| formula | case | theory | remark | result |
|---|---|---|---|---|
| Al-doped polar orthorhombic Hf0.5Zr0.5O2 (Pca2₁) with Al on 6.25% of cation sites and charge-compensating vacancies on 1.56% of O sites | Hf15Zr15Al2O63 SQS (one configuration), (001) film strained biaxially by 0%, collective polarization reversal, anions crossing the cation planes, Pbcm-mediated | DFT (PBEsol) | not checked against measurements | energy barrier for polarization reversal 144.9 meV per formula unit; reaction energy of polarization switching, E_final − E_initial, without dopant rearrangement 10.8 meV per formula unit; half the switched polarization along c 71.4 μC cm⁻² |
| Dy-doped polar orthorhombic HfO2 (Pca2₁) with Dy on 6.25% of cation sites and charge-compensating vacancies on 1.56% of O sites | stress-free boundary conditions, one quasirandom Hf30Dy2O63 simulation cell, whole-cell polarization switching that swaps polar and spacer layers | r2SCAN+rVV10 | not checked against measurements; another path to the same state is lower | energy barrier for polarization reversal 95.7 meV per formula unit |